Simulation summary

Within DFT-HSE06, wurtzite ZnS in P6$_{3}$mc (2 GPa) is found to have a theoretical smallest direct gap of 3.427 eV. Experiment gives ZnS (2H, P63mc) at ambient pressure a band gap of 3.91 eV (2 K, gap at Gamma).

CsHBrI in Pm was studied in DD-RSH-CAM, where its theoretical smallest direct gap equals 6.639 eV.

Within DFT-HSE06, LiHfRhSi in F$\bar{4}$3m is found to have a theoretical smallest direct gap of 2.635 eV and a reciprocal of the direction-averaged inverse hole effective mass of 0.576 m_e.

KNaZn$_{2}$As$_{2}$ in P$\bar{3}$m1 was studied in PBE0-1/3, where its theoretical smallest direct gap equals 2.482 eV.

CsCaLaI$_{6}$ in P312 was studied in DFT-HSE06, where its theoretical smallest direct gap equals 4.674 eV.

Ba2ZrTiS6 in Fm-3m was studied in DFT-HSE06, where its theoretical smallest direct gap equals 0.744 eV.

SbGaSe$_{2}$Te in Cm was studied in HSE12, where its theoretical smallest direct gap equals 0.881 eV.

Within HSE06+D3(BJ), As4S3O in P1 (+1.5% biaxial strain in the (001) plane) is found to have a theoretical smallest direct gap of 1.122 eV, an E(ε) − E(0) of 2.703 meV/atom and an average in-plane stress (tensile positive) of 1.356 GPa.